DFT results

With B3LYP-D4/C-PCM, we obtain for aqueous Si(CH=CH2)(OH)2-OSiH3 (unreacted, with the bond to be attacked shown as a dash) an interatomic distance r(Si-O) for the bond to the departing group of 1.632 angstrom.
With B3LYP-D4/C-PCM, we obtain for the third transition state in the aqueous cleavage of the Si-O bond of Si(OSiH3)3-OSiH3 (a cluster model of SiO2) by water (3 further explicit waters, in pure water, associative path; at this point: Si-O breaks and H transfer) an interatomic distance r(Si-O) for the bond to the departing group of 1.875 angstrom and an absolute value of the imaginary frequency of 571 cm⁻¹.
Calculations on the second intermediate in the aqueous cleavage of the Si-O bond of Si(OH)2-O in the ring Si(OH)2O(SiH2O)4 (a cluster model of SiO2) by water (3 further explicit waters, in pure water, associative path; at this point: adduct) with B3LYP-D4/C-PCM yield an interatomic distance r(Si-O) for the bond to the departing group of 1.811 angstrom.
With B3LYP-D4/C-PCM, we obtain for the first intermediate along the pathway for aqueous Si–O cleavage by HF in SiO2 modeled as the Si(OSiH3)3-OH cluster (3 further explicit waters, etchant at 1 mol/L, associative path; at this point: adduct) an interatomic distance r(Si-O) for the bond to the departing group of 1.681 angstrom, an interatomic distance between Si and F in the new bond of 1.756 angstrom and an angle θ between the newly formed bond and the bond to the leaving group (LG) of 89 °.
Calculations on the second transition state in the aqueous cleavage of the Si-O bond of SiF3-OH by water (3 further explicit waters, in pure water, associative path; at this point: H transfer) with B3LYP-D4/C-PCM yield an interatomic distance r(Si-O) for the bond to the departing group of 1.659 angstrom and an absolute value of the imaginary frequency of 492 cm⁻¹.
With B3LYP-D4/C-PCM, we obtain for the INT2 structure on the aqueous-phase pathway for Si–O scission of Si(OH)F2-OSiH3 (a molecular model of SiO2) by the HF2⁻ anion (3 further explicit waters, etchant at 1 mol/L, associative path; at this point: adduct) an interatomic distance r(Si-O) for the bond to the departing group of 1.796 angstrom.
With B3LYP-D4/C-PCM, we obtain for the first transition state in the aqueous cleavage of the Si-O bond of Si(CH=CH2)(OH)2-OSiH3 (a cluster model of a low-k film or a silane's monolayer) by water (3 further explicit waters, in pure water, associative path; at this point: Si-O forms and 2 H transfers) an interatomic distance r(Si-O) for the bond to the departing group of 1.794 angstrom, an absolute value of the imaginary frequency of 695 cm⁻¹, a forming Si–O bond distance of 1.805 angstrom and an angle of the bond being formed to the leaving-group bond of 176 °.
Calculations on gaseous SiOI2 (name: diiodooxosilicon) with ωB97X-D3(BJ) yield a d(Si–O) of 1.510 angstrom, a distance from central Si to ligand I of 2.371 angstrom, an angle between two Si–I bonds of 111 ° and a ∠I–Si–O of 125 °.